Simulation summary

We ran MACE-MPA-0 (machine-learned potential) on a sheet of Ti2SnPtSe8 (C2/m) (1 layer) (remark: doubtful: it includes the strain energy of another functional's geometry) and found that its E_f is -0.67 eV per atom.